Computed values

According to PBEsol, rocksalt silver bromide has a m_h* (harmonic average over directions) of 0.494 m_0. In experiments on AgBr (Fm-3m), the hole mass is 1.71 m_e (single crystal, polaron mass; one of two values from band anisotropy, cyclotron resonance).

At the PBEsol level, K3MoBr6 (Fm-3m, cubic) shows a m_h* (harmonic average over directions) of 2.189 m_0 and a max. atomic spin moment m_s of 2.888 μ_B.

At the PBEsol level, Ba4AlGa3Si4H4 (P3m1, trigonal) shows a m_h* (harmonic average over directions) of 0.461 m_0.

According to r²SCAN, Cd4SSe2Te (P3m1, trigonal) has a m_h* (harmonic average over directions) of 0.281 m_0.

According to LDA+U, Ba2TiPbO6 (Amm2) (+1.5% biaxial strain in the (001) plane) (remark: doubtful) has a m_h* (harmonic average over directions) of 0.573 m_0.

At the rVV10 level, WMoSTe3 (P3m1, trigonal) (uniaxial [1-100] strain of -1.2%) (remark: doubtful: the gap is so narrow that the bands may be inverted) shows a m_h* (harmonic average over directions) of 1.171 m_0.

At the GLLB-SC level, dipotassium sodium hexafluoroaluminate (Fm-3m, cubic) (+1.5% (111) biaxial strain, out-of-plane dimension fixed) (remark: doubtful) shows a m_h* (harmonic average over directions) of 4.233 m_0.

At the r²SCAN level, a nanosheet of molybdenum disulfide (ε = +3% along the shortest lattice translation, zero transverse strain) shows a m_h* (harmonic average over directions) of 1.931 m_0, a total energy per atom referenced to zero strain of 10.34 meV per atom and a 2D uniaxial stress σ (positive in tension) of 3.781 N/m.

According to PBE, a nanosheet of SnBiSbTe4 (+3% in-plane biaxial strain) has a m_h* (harmonic average over directions) of 0.471 m_0, a total energy per atom referenced to zero strain of 12.13 meV per atom and a mean in-plane stress (σ_xx + σ_yy)/2 (negative in compression) of 2.549 N/m.

At the r²SCAN+rVV10 level, PbMgSeTe (P3m1, trigonal) shows a m_h* (harmonic average over directions) of 0.483 m_0.

At the LDA level, zincblende aluminum antimonide (biaxially strained by -4.5% in the (001) plane) shows a m_h* (harmonic average over directions) of 0.185 m_0, a total energy per atom referenced to zero strain of 33.49 meV per atom and a mean in-plane normal stress in the tension-positive convention of -4.320 GPa. Measurements on unstrained AlSb (zincblende, F-43m) find a hole mass of 0.4 m_e (300 K).

According to r²SCAN, HfSn2S5Se (P3m1, trigonal) has a m_h* (harmonic average over directions) of 0.583 m_0.

According to LDA, ordered AlTe0.5Se0.5 (R3m, rhombohedral) has a m_h* (harmonic average over directions) of 0.290 m_0.

According to LDA, InGa3AlP5 (R3m, rhombohedral) has a m_h* (harmonic average over directions) of 0.244 m_0.

At the rSCAN level, 2H-silicon (uniaxial [0001] strain of +1.6%) shows a m_h* (harmonic average over directions) of 0.260 m_0, a total energy per atom referenced to zero strain of 3.387 meV per atom and a uniaxial stress σ (positive in tension) of 3.365 GPa. Measurements on unstrained Si (Fd-3m) find a hole mass of 0.49 m_e (300 K).

At the LDA+U level, Li2PbTiO4 (I-4m2, tetragonal) (pressurized to 2 GPa) shows a m_h* (harmonic average over directions) of 0.628 m_0.

At the PBEsol level, MgZnSi2N4 (Pc, monoclinic) (uniaxial [010] strain of -1.2%) shows a m_h* (harmonic average over directions) of 1.143 m_0, a total energy per atom referenced to zero strain of 1.422 meV per atom and a uniaxial stress σ (positive in tension) of -3.283 GPa.

According to PBEsol, Ge4TiSnO8 (P2/m, monoclinic) has a m_h* (harmonic average over directions) of 0.884 m_0.

According to PBE+D4, AlB5N6 (R32, rhombohedral) has a m_h* (harmonic average over directions) of 0.980 m_0.

At the PBE level, magnesium metagermanate (R32, rhombohedral) (+1.6% (11-20) biaxial strain, out-of-plane dimension fixed) (remark: doubtful) shows a m_h* (harmonic average over directions) of 2.430 m_0.

According to PBE+U, Ba3Ti2SnO9 (Cmmm, orthorhombic) (remark: doubtful) has a m_h* (harmonic average over directions) of 1.145 m_0.

At the PW91 level, pyrargyrite silver thioantimonite shows a m_h* (harmonic average over directions) of 0.559 m_0.

According to revPBE, LaSb5O12 (R-3m, rhombohedral) (+2.4% (0001) biaxial strain, out-of-plane dimension fixed) (remark: doubtful) has a m_h* (harmonic average over directions) of 2.779 m_0.

According to rVV10, tin monoxide (Pmn21, orthorhombic) (biaxially strained by -1% in the (010) plane) has a m_h* (harmonic average over directions) of 0.938 m_0, a total energy per atom referenced to zero strain of 1.094 meV per atom and a mean in-plane normal stress in the tension-positive convention of -0.744 GPa.

At the PBE+D3(BJ) level, Zn3SSe2 (P3m1, trigonal) (uniaxial [1-100] strain of +0.5%) shows a m_h* (harmonic average over directions) of 0.276 m_0.

According to TPSS, Mg4ZrN4 (P-43m, cubic) (biaxially strained by +1.5% in the (001) plane) has a m_h* (harmonic average over directions) of 1.221 m_0.

According to PBE, ordered Cd0.5Zn0.5F2 (I41/amd, tetragonal) (remark: doubtful) has a m_h* (harmonic average over directions) of 2.599 m_0.

At the PBEsol level, SnGeSi2O8 (Pm, monoclinic) shows a m_h* (harmonic average over directions) of 1.368 m_0.

At the LDA level, ScGaO3 (R32) (on the lattice of InGaO3) (remark: doubtful) shows a m_h* (harmonic average over directions) of 1.274 m_0.

According to LAK, PZT 50/50 (P4/mmm, tetragonal) (pressurized to 7.5 GPa) has a m_h* (harmonic average over directions) of 0.493 m_0.

At the PBE+D3(BJ) level, ordered GaSe0.75S0.25 (R3m, rhombohedral) shows a m_h* (harmonic average over directions) of 0.257 m_0.

At the PBE level, titanium tetrabromide (C2/c, monoclinic) shows a m_h* (harmonic average over directions) of 0.959 m_0.